Computed values

compound & space group & system & theory & remark & result \\
\hline
bare a-InGaZnO4 & - & Mo atom (in ClMoO2; bonded to 2 O and Cl, and to O of the surface) of reacted MoO2Cl2 (split into ClMoO2 (on Ga and O) and Cl (on Zn)), θ = 0.86 nm⁻² & r²SCAN ΔSCF on r²SCAN+rVV10 geometries & its lab check passed, but had no case like this; one small patch, and a learned potential made the glass; its calibration, in a metal, may not carry over; other products may be lower; less sure, as electrons probably drifted into a level that the hole pulls down; functionals disagree widely; less sure for a transition metal in a compound & Mo 3d5/2 XPS binding energy referred to the vacuum level of the surface before adsorption and calibrated to a single measured peak 238.74 eV \\
NbPd2 & No. 71 & r2SCAN-optimized geometry with lattice parameters a < b < c & LAK & - & ρλ along the a axis at constant λ 6.19 ×10⁻¹⁶ Ω m²; resistivity–mean free path product for transport along b, constant-λ approximation 8.23 ×10⁻¹⁶ Ω m²; product of bulk resistivity and electron mean free path for current along c, with constant mean free path 15.2 ×10⁻¹⁶ Ω m²; ρ_0λ from the directionally averaged conductivity in the constant-mean-free-path approximation 8.60 ×10⁻¹⁶ Ω m² \\